DFT results

r2SCAN predicts that AuTaHf2 (space group No. 123) has a formation energy of -0.3 eV atom⁻¹.
SOGGA gives Nb2PtS4Se2 (space group No. 12) (remark: doubtful: it includes the strain energy of another functional's geometry) a formation energy of -0.8 eV atom⁻¹.
r2SCAN+D3(BJ) predicts that a sheet of Ta2NbMo2S10 (space group Cm) (1 layer) has a formation energy of -1.1 eV atom⁻¹.
PBEsol predicts that GaIn2P2As (space group No. 119) has a formation energy of -0.2 eV atom⁻¹.
HSE06 predicts that BaAu2Ga2 (space group I4/mmm) (remark: doubtful: it includes the strain energy of another functional's geometry) has a formation energy of -0.6 eV atom⁻¹.
PBEsol predicts that ScAgSn (space group P63mc) has a formation energy of -0.5 eV atom⁻¹.
PET-MAD-S 1.6 (machine-learned potential) gives Pt5In2 (space group Cccm) a formation energy of -0.4 eV atom⁻¹.
HSE06 predicts that Rb3CrH6 (space group Fm-3m) has a formation energy of -0.2 eV atom⁻¹.
OFR2 predicts that Sc2C3N6 (space group No. 12) has a formation energy of -0.8 eV atom⁻¹.
vdW-DF3-opt1 gives Bi2Ti (space group No. 70) (remark: doubtful: it includes the strain energy of another functional's geometry) a formation energy of -0.2 eV atom⁻¹.
r2SCAN+SOC gives Hf3N4 (space group No. 166) (remark: doubtful: it includes the strain energy of another functional's geometry) a formation energy of -1.8 eV atom⁻¹.
r2SCAN+D3(BJ)+SOC gives TaB2 (space group No. 141) (remark: doubtful: it includes the strain energy of another functional's geometry) a formation energy of -0.7 eV atom⁻¹. In experiments on TaB2 (AlB2 type, P6/mmm), the formation enthalpy is -52 kcal/mol (298 K).
r2SCAN gives Cu2CrV6Ti6 (space group No. 69) a formation energy of 0.0 eV atom⁻¹.
PET-OMat-S (machine-learned potential) gives Fe3Co4Ge2 (space group P-3m1) a formation energy of -0.1 eV atom⁻¹.
PET-MAD-S 1.6 (machine-learned potential) gives Pd5Ag2Cu2Sn3 (space group Imm2) a formation energy of -0.2 eV atom⁻¹.
r2SCAN gives Ga4Ru5Mn (space group No. 123) a formation energy of -0.3 eV atom⁻¹.